Calculated properties

amorphous InGaZnO4 of low density (5.24 g/cm³), In atom (bonded to 5 O; 3.32 Å from the defect) at interstitial H (charge -1; as H on metal; nearest metals In at 1.8 Å, Zn at 2.7 Å, Zn at 2.7 Å, Ga at 2.9 Å and Ga at 3.3 Å) | LAK on r²SCAN geometries (remark: such values missed their lab check, which had only other elements; a learned potential made the glass; usually not the lowest form at this charge) | quadrupole coupling C_Q of ¹¹⁵In: -189 MHz